crystal & case & functional & remark & log10 of the reaction efficiency k/k$_{coll}$ at 100 °C in the high-pressure limit & log10 of the reaction efficiency k/k$_{coll}$ at 200 °C in the high-pressure limit & log10 of the reaction efficiency k/k$_{coll}$ at 300 °C in the high-pressure limit & log10 of the reaction efficiency k/k$_{coll}$ at 400 °C in the high-pressure limit \\
\hline
gas-phase formation of SiH$_2$(OCH$_3$)$_2$ and HI from SiH$_2$IOCH$_3$ and CH$_3$OH by protonolysis & - & transition-state theory with Eckart tunneling on ωB97M-V//ωB97X-D3(BJ) & this method missed its lab check on rates & -11.1 & -10.0 & -9.2 & -8.7 \\
gas-phase insertion Pt(CH3)3Cp + SiF2 → Pt(SiF2CH3)(CH3)2Cp & - & transition-state theory with Eckart tunneling on ωB97M-V//ωB97X-D3(BJ) & this method missed its lab check on rates; spin-contaminated; may be far slower at low pressure & -20.1 & -17.1 & -15.0 & -13.6 \\
gas-phase abstraction Rh(MeCp)(chd) + OH → Rh(cyclo[CH2CHCHCHCHCH])(MeCp) + H2O & chd: 1,3-cyclohexadiene & transition-state theory with Eckart tunneling on ωB97M-V//ωB97X-D3(BJ) & not checked against measurements; in ωB97M-V at 300 °C it's limited by collisions, so only an upper bound; part of the path wasn't followed, so the barrier may be higher; overstated, as the saddle lies below the reactants & 0.0 & 0.0 & 0.0 & -0.2 \\
gas-phase protolysis MoO2(acac)2 + CH3CH(CH3)OH → MoO2(CH3CH(CH3)O)(acac) + Hacac & Hacac: acetylacetone (enol), acac: acetylacetonate & transition-state theory with Eckart tunneling on ωB97M-V//ωB97X-D3(BJ) & this method missed its lab check on rates; overstated, as the saddle lies below the reactants & -4.4 & -4.9 & -5.2 & -5.5 \\
the gas-phase ligand exchange Pt(CH2CHCH2)2 + Si2H6 → PtH(CH2CHCH2) + CH2CHCH2SiH2SiH3 & - & transition-state theory with Eckart tunneling on ωB97M-V//ωB97X-D3(BJ) & not checked against measurements; a lower saddle may exist & -12.6 & -10.9 & -9.8 & -9.1 \\
addition channel of the gas-phase WOF$_4$ + BCl$_3$ reaction leading to W(BCl$_2$O)ClF$_4$ & - & transition-state theory with Eckart tunneling on ωB97M-V//ωB97X-D3(BJ) & not checked against measurements; may be far slower at low pressure & -12.3 & -10.8 & -9.8 & -9.0 \\
the gas-phase ligand exchange TaH2Cl3 + SiH4 → TaH3Cl2 + SiH3Cl & - & transition-state theory with Eckart tunneling on ωB97M-V//ωB97X-D3(BJ) & not checked against measurements & -15.1 & -12.8 & -11.3 & -10.2 \\
gas-phase formation of W(NH$_2$)$_4$Cl and HCl from W(NH$_2$)$_3$Cl$_2$ and NH$_3$ by protonolysis & - & transition-state theory with Eckart tunneling on ωB97M-V//ωB97X-D3(BJ) & this method missed its lab check on rates; strong spin-orbit coupling is left out & -8.7 & -7.8 & -7.2 & -6.7 \\
the gas-phase protolysis Ta(CH3)3Cl2 + HI → Ta(CH3)2Cl2I + CH4 & - & transition-state theory with Eckart tunneling on ωB97M-V//ωB97X-D3(BJ) & this method missed its lab check on rates & -9.8 & -8.6 & -7.8 & -7.2 \\
gas-phase reaction of IrCl3 with SiH2Cl2 giving the oxidative-addition product IrH(SiHCl2)Cl3 & - & transition-state theory with Eckart tunneling on ωB97M-V//ωB97X-D3(BJ) & this method missed its lab check on rates; overstated, as the saddle lies below the reactants; may be far slower at low pressure; another path may be far faster; strong spin-orbit coupling is left out & -0.5 & -1.5 & -2.2 & -2.7 \\
gas-phase protolysis Ru(dmpd)2 + CH3OH → Ru(CH3O)(dmpd) + Hdmpd & Hdmpd: 2,4-dimethyl-1,3-pentadiene, dmpd: 2,4-dimethylpentadienyl & transition-state theory with Eckart tunneling on ωB97M-V//ωB97X-D3(BJ) & this method missed its lab check on rates & -16.3 & -13.6 & -12.2 & -11.1 \\
the gas-phase silylation VCl4 + SiH2Cl2 → V(SiHCl2)Cl3 + HCl & - & transition-state theory with Eckart tunneling on ωB97M-V//ωB97X-D3(BJ) & not checked against measurements; spin-contaminated & -26.7 & -22.1 & -19.0 & -16.8 \\